Calculated properties

Calculations on lead silicide (PbSi$_7$) (Pm, No. 6) (cell parameters taken from GeSi$_7$) with DFT-r2SCAN yield an average nearest-neighbor distance of 2.326 Å and an average Pb-site bond length (4 nearest neighbors) of 2.532 Å.
Calculations on K2Hg3Ge2S8 (C2) (+2.25% shear strain between [001] and [010]) with DFT-PBE yield an average nearest-neighbor distance of 2.413 Å, a d$_{min}$(Ge–first shell) of 2.188 Å and a maximum distance from Ge to its first-shell neighbors of 2.284 Å.
Calculations on rock-salt zirconium nitride (Fm$\bar{3}$m, No. 225) (under biaxial strain of +3% in the (001) plane, other dimensions fixed) with DFT-PBEsol yield an average nearest-neighbor distance of 2.277 Å, a d$_{min}$(Zr–first shell) of 2.277 Å and a maximum distance from Zr to its first-shell neighbors of 2.346 Å.
With DFT-PBE, we obtain for cobalt nickel silicide (CoNi$_3$Si$_8$) (C2/m, No. 12) (sheared by +3.6% between the [010] and [100] axes) an average nearest-neighbor distance of 2.321 Å, a d$_{min}$(Ni–first shell) of 2.328 Å and a maximum distance from Ni to its first-shell neighbors of 2.368 Å.
With DFT-PBEsol, we obtain for cesium lutetium silver iodide (Cs$_2$LuAgI$_6$) (Fm$\bar{3}$m, No. 225) (sheared by +2.25% between the [110] and [001] axes) an average nearest-neighbor distance of 3.182 Å, a d$_{min}$(Lu–first shell) of 2.940 Å and a maximum distance from Lu to its first-shell neighbors of 2.940 Å.
With DFT-PBEsol, we obtain for the Au-Ag-Sn compound Au$_3$Ag$_3$Sn$_2$ (Pm, No. 6) (sheared by +3% between the [001] and [010] axes) an average nearest-neighbor distance of 2.855 Å, a d$_{min}$(Sn–first shell) of 2.902 Å and a maximum distance from Sn to its first-shell neighbors of 3.092 Å.
Calculations on Sr2HfPbO6 (I4/m) (on the lattice of Sr2HfSnO6) with DFT (LDA) yield an average nearest-neighbor distance of 2.118 Å and an average Pb-site bond length (6 nearest neighbors) of 2.098 Å.
With DFT-PBEsol, we obtain for BaCr2Sb2S (P4/mmm) (on the lattice of BaTi2Sb2S) an average nearest-neighbor distance of 2.665 Å and an average Cr-site bond length (2 nearest neighbors) of 2.341 Å.